Computed values

1. α-cristobalite SiO2(101) with 4.9 single Si-OH groups per nm², reaction O-H* + SiMe3(OEt) → O-SiMe2(OEt)* + CH4 (first ligand exchange), lateral cell area of 1.63 nm²: HSE06-D3(BJ)//r2SCAN+rVV10 (remark: not checked against measurements) adsorption energy before reaction (negative if bound) -0.93 eV, reaction energy (from the separated reactants to the separated products) -1.98 eV, reaction energy (from the separated reactants to the adsorbed products, before desorption) -2.16 eV, desorption energy of the gaseous product 0.18 eV
2. Si(100)(2×1) with two Cl atoms per dimer (one on each Si), etch step Cl2(g) → Cl (on the site's neighbour Si) + Cl (on the site's own Si), with the surface's Si-Si (the named bond) parted (the first reaction of Cl2 near the Si-Si dimer bond of (*O)(*Si)(*SiCl)SiCl; O inserted in one of its back bonds), 1.18 nm² slab model: r2SCAN+rVV10 (remark: not checked against measurements) adsorption energy before reaction (negative if bound) -0.21 eV, reaction energy (from the separated reactants to the product) -2.37 eV